| compound | symmetry | case | method | calculated smallest valence-to-conduction band gap at the same k-point [eV] |
|---|---|---|---|---|
| Hf2PtS3Se3 | Cm | isolated sheet, 2-layer-thick film | HSE06+D3 | 1.562 |
| Ba5Sb4(001) | Cmce | 18.0 Å thick layer | HSE06 | 1.119 |
| Sr4CaO5(110) | I4/m | 11.3 Å thick layer | r2SCAN+D4 | 2.680 |
| HgZn3STe3 | Amm2 | - | HISS | 1.290 |
| CdZn4Se4Te(100) | Imm2 | 8.2 Å thick layer | HSE06 | 2.429 |
| TiWO5(010) | Cm | 9.4 Å thick layer | HISS | 3.696 |
| BaWO4 | P21/m | (001) surface, 7.3 Å film | HSE06 | 4.084 |
| YSc2N3 | Pmmn | - | r2SCAN+SOC | 0.393 |